1. AlGaInSb3 [P3m1]: PBE volume 32.2 Å^3/atom
2. Bi3Eu [P4/mmm]: PET-OMat-S (machine-learned potential) volume 31.8 Å^3/atom